Calculated properties

Compound & Space group & Method & Bulk modulus K [GPa] \\
\hline
cubic Ra$_{2}$YAsO$_{6}$ & No. 225 & r2SCAN meta-GGA & 147 \\
Cu$_{3}$Co$_{2}$Pt & P-6m2 & MACE-MPA-0 (machine-learned potential) & 163 \\
La2PtSe & R-3m & PET-OMat-S (machine-learned potential) & 60 \\
Bi$_{2}$SnZn & I-42d & GGA-PBEsol & 40 \\